KSb4O6Br in P6/mmm, #191 by r2SCAN, of the electrons alone, at long wavelengths → Δn 0.334, refractive index n 1.939
Sr2I3Br in P2_1, #4 by r2SCAN, of the electrons alone, at long wavelengths → Δn 0.010, refractive index n 1.896